{"compound": "γ-Ti3O5(310)", "method": "r²SCAN+rVV10", "electron work function [eV]": 3.70}